Compound	Space group	Case	Theory	Remark	ΔE<sub>f</sub> [eV/atom]
tetragonal Ga<sub>2</sub>GeSe	I-42d, #122	-	AM05	-	-0.27
monoclinic CsRbO<sub>2</sub>Cl	Cm, #8	-	r2SCAN	-	-1.34
tetragonal Ca<sub>3</sub>Ag<sub>2</sub>	P4/mbm, #127	-	vdW-DF-cx	doubtful: it includes the strain energy of another functional's geometry	-0.27
monoclinic PtSn<sub>2</sub>V<sub>2</sub>Se<sub>10</sub>	Cm, #8	nanosheet, 1 monolayer	MACE-MPA-0 (machine-learned potential)	not the ground state; doubtful: it includes the strain energy of another functional's geometry	-0.42
tetragonal ordered Mg<sub>0.5</sub>Zn<sub>0.5</sub>Sc	P4/mmm, #123	-	HSE06	doubtful: it includes the strain energy of another functional's geometry	-0.22
MgRh2	P63/mmc	-	r²SCAN+rVV10	-	-0.27
rhombohedral SrNiSi<sub>2</sub>	R-3m, #166	-	r2SCAN	-	-0.58
rhombohedral ordered Hf<sub>0.5</sub>Ti<sub>0.5</sub>C	R3m, #160	-	PBEsol	-	-0.92